## BaSrMg2Ge2 in P4mm
DFT-HSE06 results
DOS near EF (about ±0.4 eV): 0.068 states/eV per atom

## PtTeSe in P2/m, No. 10
rVV10 results
DOS near EF (about ±0.4 eV): 0.379 states/eV per atom
maximum zone-centre phonon frequency ω_max of the modelled cell: 189.6 cm-1

## MoW₅N₆ in P3m1, No. 156
DFT-r2SCAN results
DOS near EF (about ±0.4 eV): 0.650 states/eV per atom

## TaTi2C3 in P-6m2
DFT-r2SCAN results
DOS near EF (about ±0.4 eV): 0.456 states/eV per atom

## AlB2-type MgB₂
HISS results
DOS near EF (about ±0.4 eV): 0.175 states/eV per atom

## Mg₂Sc₃TiC₂Sn₂ in Fmmm, No. 69
DFT-r2SCAN results
DOS near EF (about ±0.4 eV): 0.333 states/eV per atom
maximum zone-centre phonon frequency ω_max of the modelled cell: 595.4 cm-1
alloy formation enthalpy from the P4/mmm parent compounds MgSc₂CSn and MgTi₂CSn: 12.20 meV/atom

## ZnMgNi₃W in I4/mmm, No. 139
optB88-vdW results
DOS near EF (about ±0.4 eV): 0.554 states/eV per atom
alloy formation enthalpy from the P4/mmm parent compounds WNi₃Zn₂ and WNi₃Mg₂: -23.45 meV/atom

## Ta4NbW in C2/m
DFT-r2SCAN results
DOS near EF (about ±0.4 eV): 1.108 states/eV per atom
maximum zone-centre phonon frequency ω_max of the modelled cell: 209.7 cm-1
alloy formation enthalpy from the C2/m parent compounds Ta₅W and Nb₅W: -6.019 meV/atom

## TiZrHfN₃ in C2, No. 5
rev-vdW-DF2 results
DOS near EF (about ±0.4 eV): 0.400 states/eV per atom

## Ti3WCo2 in P4/mmm
HISS results
DOS near EF (about ±0.4 eV): 0.529 states/eV per atom

## Ta3Mo3Pt2 in R32
optB86b-vdW results
DOS near EF (about ±0.4 eV): 1.018 states/eV per atom

## NbTaHf₄C₆ in C2/m, No. 12
SOGGA11 results
DOS near EF (about ±0.4 eV): 0.237 states/eV per atom